Calculated properties

| Formula | Space group | Functional | mh* (harmonic average over directions) [m_e] | Maximum local spin moment [μB] |
|---|---|---|---|---|
| cubic Cs2SrMnI6 | Fm-3m | TASK | 0.793 | 4.538 |